Task: estimate the HSE06 on r²SCAN+rVV10 geometries result for 1L-NbOBr2 in the NbOI2-type phase (at +4% strain along the halogen-bridged axis with the other axis held, relaxed from a polar start) (remark: not checked against measurements).
Answer: calculated VBM–CBM gap 1.68 eV

Task: estimate the HSE06 on r²SCAN+rVV10 geometries result for PbTiO3 in its perovskite form ((001) film at -1% biaxial strain, space group P4mm) (remark: not checked against measurements; functionals give different space groups).
Answer: calculated VBM–CBM gap 2.94 eV

Q: What does r²SCAN give for zinc blende Ga0.75Sc0.25N doped with 8.33% Y on the cation sites (stress-free, one quasi-random Ga32Sc12Y4N48 cell) (remark: the same calculation in HSE06 missed its lab check)?
A: The calculated VBM–CBM gap (counting any defect levels) is 2.61 eV.

Task: estimate the LDA result for Si-doped antipolar orthorhombic Pbca HfO2 with 12.5% of the cation sites occupied by Si (stress-free, one quasi-random Hf28Si4O64 cell) (remark: not checked against measurements).
Answer: calculated VBM–CBM gap (counting any defect levels) 3.81 eV

Q: What does r²SCAN+rVV10 give for the 180° domain wall on (11-20) in wurtzite MgS (the armchair inversion boundary, at -3% biaxial strain across the polar axis) (remark: not checked against measurements; small changes of the gap are unreliable)?
A: The calculated VBM–CBM gap (of a single domain, on the supercell's k-mesh) is 4.21 eV, the calculated VBM–CBM gap (with the walls, on the supercell's k-mesh) is 4.27 eV, the valence band maximum relative to that of a single domain is -0.02 eV and the CBO relative to a single domain is 0.04 eV.

Task: estimate the HSE06 on r²SCAN+rVV10 geometries result for the 180° domain wall on (10-10) in wurtzite CdS (the zigzag inversion boundary IDB*) (remark: not checked against measurements; small changes of the gap are unreliable).
Answer: calculated VBM–CBM gap (of a single domain, on the supercell's k-mesh) 2.18 eV, calculated VBM–CBM gap (with the walls, on the supercell's k-mesh) 2.20 eV, valence band maximum relative to that of a single domain 0.01 eV and CBO relative to a single domain 0.03 eV

Q: What does HSE06 on r²SCAN+rVV10 geometries give for SrHfO3 in its perovskite form ((001) film at +1% biaxial strain, space group Pnma) (remark: not checked against measurements)?
A: The calculated VBM–CBM gap is 5.82 eV.

Q: What does LDA give for tetragonal (P42/nmc) ZrO2 with Fe on 18.8% of the cation sites and compensating vacancies on 4.69% of the O sites (stress-free, one quasi-random Zr26Fe6O61 cell) (remark: not checked against measurements; the tetragonal cell is distorted, and is tetragonal only on average; an electronic state is unsure)?
A: The calculated VBM–CBM gap (counting any defect levels) is 0.33 eV.

Q: What does HSE06 on r²SCAN+rVV10 geometries give for ZrO2:Al,Ga (P21/c monoclinic), Al on 3.12% and Ga on 3.12% of cation sites, compensating vacancies on 1.56% of O sites (stress-free, one quasi-random Zr30AlGaO63 cell) (remark: not checked against measurements)?
A: The calculated VBM–CBM gap (counting any defect levels) is 5.18 eV.

Task: estimate the HSE06 on r²SCAN+rVV10 geometries result for the head-to-tail 90° domain wall on the (011) plane in Pca21 Zr0.75Hf0.25O2 (a twin that exchanges b and c, by the operation (-a,c,b), cations ordered with one Hf in each 12-atom cell) (remark: not checked against measurements).
Answer: calculated VBM–CBM gap (of a single domain, on the supercell's k-mesh) 5.58 eV, calculated VBM–CBM gap (with the walls, on the supercell's k-mesh) 5.18 eV, valence band maximum relative to that of a single domain 0.10 eV, CBO relative to a single domain -0.29 eV and size of the potential step across the wall 0.37 eV

Q: What does HSE06 on r²SCAN+rVV10 geometries give for Pca2₁ HfO2 with Gd on 3.12% and Nb on 3.12% of the cation sites (stress-free, one quasi-random Hf30GdNbO64 cell, lowest unconstrained path found for polarization reversal in 32 formula units) (remark: 4f levels left out)?
A: The calculated VBM–CBM gap (at the transition state) is 4.68 eV.

Q: What does HSE06 on r²SCAN+rVV10 geometries give for orthorhombic Pca2₁ Hf0.5Zr0.5O2 ((111) film at -2% biaxial strain, one quasi-random Hf16Zr16O64 cell, uniform polarization reversal with oxygen crossing the cation planes, through Pbcm)?
A: The calculated VBM–CBM gap (at the transition state) is 5.77 eV.

Q: What does DD-PBE0 on r²SCAN+rVV10 geometries give for rutile-type TiO2 ((101) film strained 50% of the way to the lattice of RhO2, space group P21/c) (remark: not checked against measurements)?
A: The calculated VBM–CBM gap is 3.02 eV.

Task: estimate the HSE06 on r²SCAN+rVV10 geometries result for polar orthorhombic (Pca21) HfO2 with Ce on 6.25% of the cation sites ((111) film at -1% biaxial strain, one quasi-random Hf30Ce2O64 cell, uniform polarization reversal through the tetragonal structure).
Answer: calculated VBM–CBM gap (at the transition state) 4.27 eV

Q: What does GGA-PBEsol give for tetragonal (P42/nmc) Hf0.5Zr0.5O2 with Ti on 6.25% of the cation sites (clamped to the polar phase's (001) plane at -1% biaxial strain, in its own lowest orientation, one quasi-random Hf15Zr15Ti2O64 cell) (remark: not checked against measurements; the tetragonal cell has distorted in this method)?
A: The calculated VBM–CBM gap (counting any defect levels) is 3.30 eV.

Q: What does HSE06 on r²SCAN+rVV10 geometries give for wurtzite-type GaN with scandium substituted on 41.7% of the cation sites ((0001) film at 0% biaxial strain, one quasi-random Ga28Sc20N48 cell, uniform polarization reversal through the layered hexagonal structure)?
A: The calculated VBM–CBM gap (at the transition state) is 3.01 eV.

Task: estimate the HSE06 on r²SCAN+rVV10 geometries result for polar orthorhombic (Pca21) HfO2 with Ca on 3.12% of the cation sites and compensating vacancies on 1.56% of the O sites (stress-free, one quasi-random Hf31CaO63 cell, uniform polarization reversal through the tetragonal structure).
Answer: calculated VBM–CBM gap (at the transition state) 5.75 eV

Task: estimate the HSE06 on r²SCAN+rVV10 geometries result for wurtzite-type GaN with boron substituted on 2.08% of the cation sites (stress-free, one quasi-random Ga47BN48 cell, uniform polarization reversal through the layered hexagonal structure).
Answer: calculated VBM–CBM gap (at the transition state) 2.84 eV

Q: What does r²SCAN+rVV10 give for polar orthorhombic (Pca21) Hf0.5Zr0.5O2 with Te on 12.5% of the cation sites (stress-free, one quasi-random Hf14Zr14Te4O64 cell) (remark: not checked against measurements)?
A: The calculated VBM–CBM gap (counting any defect levels) is 3.39 eV.

Task: estimate the DD-PBE0 on r²SCAN+rVV10 geometries result for SrTiO3 in its perovskite form ((111) film at -2% biaxial strain, space group P-1) (remark: not checked against measurements).
Answer: calculated VBM–CBM gap 3.39 eV

Q: What does LDA give for zinc blende GaN doped with 33.3% Yb on the cation sites (stress-free, one quasi-random Ga32Yb16N48 cell) (remark: the same calculation in HSE06 missed its lab check; 4f levels left out)?
A: The calculated VBM–CBM gap (counting any defect levels) is 2.05 eV.

Q: What does r²SCAN give for cerium-doped tetragonal ZrO2 (space group P42/nmc) with clustered, neighbouring dopants occupying 12.5% of the cation sites (stress-free, Zr28Ce4O64 cell) (remark: not checked against measurements)?
A: The calculated VBM–CBM gap (counting any defect levels) is 2.58 eV.

Task: estimate the r²SCAN result for O-deficient, Sr-doped monoclinic ZrO2 (P21/c), 3.12% of cation sites holding Sr and 1.56% of O sites empty for charge neutrality (clamped to the polar phase's (111) plane at +3% biaxial strain, in its own lowest orientation, one quasi-random Zr31SrO63 cell) (remark: not checked against measurements).
Answer: calculated VBM–CBM gap (counting any defect levels) 4.12 eV

Q: What does GGA-PBEsol give for O-deficient, Ca-doped monoclinic ZrO2 (P21/c), 3.12% of cation sites holding Ca and 1.56% of O sites empty for charge neutrality (clamped to the polar phase's (001) plane at 0% biaxial strain, in its own lowest orientation, one quasi-random Zr31CaO63 cell) (remark: not checked against measurements)?
A: The calculated VBM–CBM gap (counting any defect levels) is 3.66 eV.